Calculated properties

MACE-MPA-0 (machine-learned potential) predicts that In₂CaGeO₆ in R3̄, rhombohedral (R3̄ chemical order, 20% hetero-pairs) has an energy per atom referenced to the R3̄-ordered phase with 40% unlike pairs of 17.68 meV per atom.